Simulation summary

Crystal	Symmetry	Theory	Remark	Energy relative to the composition-weighted average of ZrCoSi and ZrRuSi in their Cmcm forms [meV atom⁻¹]
Zr4CoRu3Si4	P-1	BEEF-vdW	doubtful: it includes the strain energy of another functional's geometry	-1.080